Crystal; Theory; Separation work [J/m^2]; Adhesion energy Wad (capped at twice the metal's surface energy) [J/m^2]; Equilibrium contact angle [degrees]; Interlayer distance at the interface [angstrom]
gold(111) on WC-terminated ditungsten carbide (110) (ζ-Fe2N structure); r²SCAN+rVV10; 2.77; 2.45; 0; 1.73